DFT results

The reaction Ru(tmm)(CO)3 → Ru(tmm)(CO)2* + CO (Ru(tmm)(CO)3 = tricarbonyl(trimethylenemethane)ruthenium) at a full inhibitor layer of CF3COOH (bound by CF3COOH + NH2* → C2O2F3* + NH3; 3.4 per nm²), less one molecule per cell, on non-crystalline Si3N4 with 4.3 surface NH2 and 4.3 surface NH per square nanometer (A = 1.16 nm², P = 10 Pa) was studied in transition-state theory on optB88-vdW//r²SCAN+rVV10 (remark: not checked against measurements; an unconfirmed saddle; its edge-sharing tetrahedra may be unusually reactive; one patch of a glass that a learned potential made; the slab has a lower form; with estimated vibrations), where its activation energy of the reaction from the adsorbed state, from the local Arrhenius slope at 250 °C equals 1.78 eV, its common logarithm of the forward reaction rate coefficient (per second, from the adsorbed state) at 250 °C equals -3.7, its log10(k_−1/s⁻¹) for the reverse step at 250 °C equals 7.6 and its log10 of the reactive sticking probability at 250 °C equals -13.5. intermetallic BaPb (space group Cmcm) (c < a < b setting) was studied in r²SCAN + Boltzmann transport with electron-phonon scattering (remark: this method missed its lab check on Hall coefficients for a constant mean free path; so anisotropic that a polycrystal's value can lie far from the mean), where its ordinary R_H at 295 K (H ∥ a, low-field limit, negative if electron-like) equals -41.4 ×10⁻¹⁰ m³/C, its ordinary low-field Hall coefficient R_H for B ∥ b at 295 K (negative for electrons) equals -6.54 ×10⁻¹⁰ m³/C, its R_H (ordinary, B → 0, B ∥ c, T = 295 K, negative if electron-like) equals -37.7 ×10⁻¹⁰ m³/C, its ordinary Hall coefficient R_0 in the weak-field limit at 295 K, averaged over directions (negative for electron-like carriers) equals -28.6 ×10⁻¹⁰ m³/C and its phonon-limited μ_H at 295 K (from directional averages) equals 58 cm²/(V s).